First-principles data

- hexagonal RaNiO₃ (P6₃/mmc): DFT (r2SCAN) density 8.38 g/cm³, energy above competing phases 179 meV/atom, cohesive energy 4.65 eV/atom
- Ti2SiC (P63/mmc), (10-11) surface, another cut: DFT (r2SCAN) surface energy 2.39 J/m2
- cubic Ga₄GeAs₃(111) (P-43m): DFT (r2SCAN) surface energy 0.67 J/m2
- cubic Mg₇Ge₂Bi₂ (Fd-3m): hybrid DFT (HSE06) calculated least direct gap 0.51 eV, calculated band gap with spin-orbit coupling 0.00 eV, density 4.32 g/cm³, energy above competing phases 81 meV/atom
- tetragonal Ta₅Sb₂As (I4/mcm): r²SCAN+rVV10 energy of formation -0.10 eV/atom
- orthorhombic CdBe₂Te₃ (Cmc2₁): r²SCAN+rVV10 net moment 0.00 μB/atom
- rhombohedral Zr₂BeBN (R3m): DFT (r2SCAN) density 6.13 g/cm³, energy above competing phases -15 meV/atom, cohesive energy 6.43 eV/atom, states at Fermi level 0.11 per eV per atom
- VCrB8 (P2/m): r²SCAN+rVV10 bulk modulus 260 GPa
- MnRuSn (Pnma), (001) surface: DFT (r2SCAN) work function 4.87 eV
- rhombohedral Y₁₄N₉S₅ (R-3m): DFT (r2SCAN) bulk modulus 135 GPa
- orthorhombic TcIrSi₃ (Pbcn): DFT-PBEsol energy of formation -0.68 eV/atom
- LiTiO2 (I41/amd): r²SCAN, for the best-conducting or the mean polarisation (remark: above a zero of ε1 at 0.37 eV that is too damped to count) energy of the lowest plasmon for the best-conducting or the mean polarisation 2.42 eV
- orthorhombic Y₂S₃ (Pnma): HSE06+D3 energy of formation -2.47 eV/atom; vs measured: Y2S3 (P21/m): formation enthalpy = -1180 kJ/mol (298 K)
- tetragonal BiScSe (P4/nmm): r²SCAN+rVV10 spin polarisation of the current, negative for the minority spin 0.00 %, root-mean-square Fermi velocity 7.30 10⁵ m/s, lowest plasma frequency of any direction 1.44 eV, resistivity times mean free path 15.3 10⁻¹⁶ Ω m², resistivity times mean free path, along the best axis 10.6 10⁻¹⁶ Ω m², resistivity times mean free path, along the worst axis 134.3 10⁻¹⁶ Ω m²
- cubic CrB₄O₆N (F-43m): r²SCAN+U net moment 0.00 μB/atom
- ZnGa2GeN4 (I-42m), temperature: 300: Boltzmann equation in PET-MAD, on a structure that the potential relaxed and DFT didn't mean lattice thermal conductivity at 300 K by the Boltzmann equation in a learned potential 89.34 W/(m K), lattice thermal conductivity in its best direction at 300 K by the Boltzmann equation in a learned potential 89.51 W/(m K), lattice thermal conductivity in its worst direction at 300 K by the Boltzmann equation in a learned potential 89.25 W/(m K), ratio of the best direction's lattice thermal conductivity to the worst's at 300 K by the Boltzmann equation in a learned potential 1.00, mean lattice thermal conductivity with one isotope of each element at 300 K by the Boltzmann equation in a learned potential 99.72 W/(m K), mean width of the phonons, as a share of their frequency, at 300 K by the Boltzmann equation in a learned potential 0.40 %